Computed values

| Formula | Space group | System | Method | Total energy per atom referenced to zero strain [meV atom⁻¹] | Shear stress τ [GPa] |
|---|---|---|---|---|---|
| SnGeO4 | P-421m | +2.25% shear strain between [100] and [001] | PBEsol | 1.802 | 2.365 |